Compound  Symmetry  Theory  Result
Bi4PdRh3Ba2  P-4m2  r2SCAN+rVV10  nearest neighbours (Rh–Bi) 2.70 Å; nearest neighbours (Pd–Bi) 2.76 Å; nearest neighbours (Ba–Rh) 3.56 Å
ZnPt2Ca  R-3m  DFT-r2SCAN  nearest neighbours (Pt–Zn) 2.56 Å; nearest neighbours (Ca–Pt) 3.09 Å; nearest neighbours (Ca–Zn) 3.20 Å
Mo2OCl8  C2/m  r2SCAN+U+rVV10  nearest neighbours (Mo–O) 1.84 Å; nearest neighbours (Mo–Cl) 2.25 Å
PaLiNaSe3  P21/m  r2SCAN+rVV10  nearest neighbours (Li–Se) 2.69 Å; nearest neighbours (Pa–Se) 2.73 Å; nearest neighbours (Na–Se) 2.91 Å
CsHIF  Cm  r2SCAN+rVV10  nearest neighbours (H–F) 0.97 Å; nearest neighbours (H–I) 2.27 Å; nearest neighbours (Cs–F) 2.99 Å
VOF2  P1  r2SCAN+U  nearest neighbours (V–O) 1.63 Å; nearest neighbours (V–F) 1.88 Å
Ni3Pt3Ga2  Pmmm  DFT-r2SCAN  nearest neighbours (Ni–Ni) 2.59 Å; nearest neighbours (Pt–Ga) 2.59 Å; nearest neighbours (Ni–Pt) 2.60 Å
Pd9Al2Sb  P4/mmm  DFT-r2SCAN  nearest neighbours (Pd–Al) 2.71 Å; nearest neighbours (Pd–Pd) 2.73 Å; nearest neighbours (Pd–Sb) 2.78 Å
La2Ag2GeSi  P3m1  DFT-r2SCAN  nearest neighbours (Ag–Ge) 2.62 Å; nearest neighbours (Ag–Si) 2.62 Å; nearest neighbours (La–Ge) 3.19 Å; nearest neighbours (La–Si) 3.19 Å
CsBe4B3O9  Pnma  DFT-r2SCAN  nearest neighbours (B–O) 1.34 Å; nearest neighbours (Be–O) 1.58 Å; nearest neighbours (Cs–O) 3.09 Å
Zr2FeCo  P4/mmm  DFT-r2SCAN  nearest neighbours (Zr–Fe) 2.76 Å; nearest neighbours (Zr–Co) 2.78 Å
MnLuLiO3  Cmcm  r2SCAN+U  nearest neighbours (Li–O) 1.87 Å; nearest neighbours (Mn–O) 1.93 Å; nearest neighbours (Lu–O) 2.25 Å